## zinc-blende CdS, ε_biax = +1.5% in the (111) plane
PBE results
lowest optical phonon at the zone centre (negative if imaginary): 207.4 cm⁻¹